DFT results

Crystal & System & Theory & Remark & Initial-state O 1s binding-energy shift (relative to its element's mean in the defect-free film) [eV] & Initial-state O 1s binding-energy shift (relative to the same atom without the defect) [eV] \\
\hline
low-density amorphous InGaZnO4 (5.24 g/cm³) & O atom (bonded to 1 In, 1 Ga and 1 Zn; 3.87 Å from the defect) at interstitial H (charge -1; as H on metal; nearest metals In at 1.8 Å, In at 2.9 Å, Zn at 3.3 Å, In at 3.4 Å and Zn at 3.5 Å) & r2SCAN meta-GGA & not checked against measurements; a learned potential made the glass; usually not the lowest form at this charge; without the cell's charged background, about 0.2 eV higher per unit of positive charge; with the core hole its sign may differ & -0.51 & -0.20 \\